Simulation summary

compound, system, theory, remark, result
Σ25 (430)[001] symmetric tilt grain boundary in rock-salt MgO, -, DFT (PBEsol), not checked against measurements; the work of separation may be too high; may not be converged; may depend on the cell's size, W_sep (work of separation) 1.60 J m⁻²
[1-10] asymmetric tilt Σ3 (11-1)/(-1-15) GB of C (diamond structure), -, DFT (PBEsol), not checked against measurements; a lower structure may exist; the boundary was relaxed in a higher electronic state, W_sep (work of separation) 7.55 J m⁻²
Σ3 (111)[1-10] symmetric tilt grain boundary in rock-salt TaC, -, RPBE, not checked against measurements, W_sep (work of separation) 7.36 J m⁻²
Σ55 (9-52)[11-2] symmetric tilt grain boundary in bcc Mo, -, DFT (r2SCAN), not checked against measurements, W_sep (work of separation) 4.47 J m⁻²
the Σ27 (115)[1-10] symmetric tilt grain boundary in L12 Al3Sc, -, DFT (r2SCAN), not checked against measurements, W_sep (work of separation) 2.17 J m⁻²
contact between two silicon-terminated (111) faces of fluorite-phase CoSi₂ with 8.2 chlorine atoms per square nanometer in between, "written bottom/top, close-packed rows ∥, the two leads aligned with each other", RPBE, the same calculation in r2SCAN missed its lab check; an idealized interface; a small or negative work is unsure; a lower structure may exist, work of separation for the easiest cleavage plane -0.06 J m⁻²
Σ29 (730)[001] symmetric tilt grain boundary in diamond-cubic Si, -, hybrid DFT (HSE06), not checked against measurements, W_sep (work of separation) 2.71 J m⁻²
(130) TB in C54 TiSi₂, conventional cell with a the shortest and c the longest edge, DFT (r2SCAN), not checked against measurements, W_sep (work of separation) 3.02 J m⁻²
Σ13[001](320) symmetrical tilt grain boundary in FCC silver, -, RPBE, not checked against measurements, W_sep (work of separation) 1.01 J m⁻²
Σ = 33 (554) STGB (misorientation axis [1-10]) in bcc niobium, -, DFT (r2SCAN), not checked against measurements, W_sep (work of separation) 3.77 J m⁻²
7 O/nm² at the interface of two hcp Ru(0001) crystals, "stacking from bottom to top, close-packed rows parallel", DFT (PBEsol), the same calculation in r2SCAN missed its lab check; an idealized interface; the parted faces rebuild; a lower structure may exist, work of separation for the easiest cleavage plane 3.69 J m⁻²
Σ79 (11 1 6)[11-2] symmetric tilt grain boundary in bcc W, -, DFT (r2SCAN), not checked against measurements, W_sep (work of separation) 4.93 J m⁻²
Σ85 (760)[001] symmetric tilt grain boundary in fcc Cu, -, RPBE, not checked against measurements; a lower structure may exist; may depend on the cell's size, W_sep (work of separation) 2.38 J m⁻²
the (107)[010] symmetric tilt grain boundary in C11b MoSi2, -, DFT (PBEsol), not checked against measurements, W_sep (work of separation) 3.30 J m⁻²
the Σ9 (114)[1-10] symmetric tilt grain boundary in fcc Al, -, DFT (r2SCAN), not checked against measurements, W_sep (work of separation) 1.76 J m⁻²
Σ31 (7-32)[11-2] symmetric tilt grain boundary in CsCl-type NiAl, -, RPBE, not checked against measurements; a lower structure may exist; the cut leaves faces that lie above the crystal's plain ones, W_sep (work of separation) 2.89 J m⁻²
(110) twin boundary in B20 CoSi, -, RPBE, not checked against measurements; a lower structure may exist; the cut leaves faces that lie above the crystal's plain ones, W_sep (work of separation) 3.19 J m⁻²
the Σ33 (225)[1-10] symmetric tilt grain boundary in fcc Rh, -, DFT (r2SCAN), not checked against measurements; a lower structure may exist; the work of separation may be too high; may not be converged, W_sep (work of separation) 4.36 J m⁻²
(-103) TB in monoclinic HfO₂, -, hybrid DFT (HSE06), not checked against measurements; a lower structure may exist; may depend on the cell's size, W_sep (work of separation) 2.09 J m⁻²
(20-21)/(20-21) symmetric tilt interface with common [1-210] axis between two grains of hcp Hf, -, DFT (PBEsol), not checked against measurements, W_sep (work of separation) 3.53 J m⁻²
Σ3 [1-10] tilt ATGB in fcc Ir with (11-1) and (-1-15) terminating planes, -, DFT (r2SCAN), not checked against measurements, W_sep (work of separation) 4.19 J m⁻²
the Σ27 (552)[1-10] symmetric tilt grain boundary in CsCl-type RuAl, -, DFT (r2SCAN), not checked against measurements, W_sep (work of separation) 3.73 J m⁻²
C54 TiSi2(001) / 7.7 N atoms per nm² / bcc Mo(110) junction, "stacking order from bottom to top, 4:11 coincidence of surface cells, maximum strain 2%, 13° twist between close-packed rows of successive crystals, axes chosen so that a < b < c", DFT (r2SCAN), this method missed its lab check; an idealized interface; the parted faces rebuild; a lower structure may exist, work of separation for the easiest cleavage plane 2.80 J m⁻²
Σ27 (115)[1-10] symmetric tilt grain boundary in CsCl-type RhAl, -, DFT (r2SCAN), not checked against measurements, W_sep (work of separation) 3.57 J m⁻²